formula; space group; theory; R(450 nm) [%]; R(550 nm) [%]; R(633 nm) [%]; R(650 nm) [%]
Zn2ZrLa; P4/mmm; r2SCAN; 61; 53; 53; 53
Bi2CuPd5; Pmma; r2SCAN; 53; 57; 58; 59
Hf5Ti; P-62m; r2SCAN; 55; 58; 56; 55
YPd4As2; Cmmm; r2SCAN; 47; 51; 54; 55
Au4Hf3; I4/mmm; r2SCAN; 51; 46; 48; 49
Au2Ca5Sb5; C2/m; r2SCAN+rVV10; 47; 44; 40; 41
La2TiPt3Ga4; P-4m2; r2SCAN; 46; 52; 62; 62
Ag6BaSi2; P4/mmm; r2SCAN; 58; 56; 58; 58
ordered Sr0.75Ca0.25Al2; R3m; r2SCAN; 60; 54; 60; 61
AlIrCoSc; F-43m; r2SCAN; 39; 46; 46; 47
Sc2CO; R-3m; r2SCAN; 33; 34; 33; 33
ZnPd5Zr; P4/mmm; r2SCAN; 67; 58; 49; 48
Ca2Pd2Au15; R-3m; r2SCAN; 49; 57; 63; 63
FeMnZrP2; I-4m2; r2SCAN; 41; 42; 43; 43
NaCl-type erbium monosulfide; -; r2SCAN; 52; 82; 89; 89
Ga5Ag5Sr2; Pmmm; r2SCAN; 61; 63; 61; 61
Ga4Pt3Y; P4/mmm; r2SCAN; 40; 60; 71; 72
Na2SrAg2As2; R-3m; r2SCAN; 40; 40; 36; 35
Zn4Au2Ag; P2_1/m; r2SCAN; 77; 78; 75; 75
chalcopyrite cadmium tin diarsenide; -; r2SCAN+rVV10; 34; 38; 43; 43
Al2CuRu; P4/mmm; r2SCAN; 29; 51; 55; 56
Ni7Ce2P4; Pmn2_1; r2SCAN; 43; 48; 52; 53
AuGeSe3; C2/m; r2SCAN+rVV10; 33; 36; 37; 38
In2Ba6N; Fm-3m; r2SCAN; 23; 37; 41; 41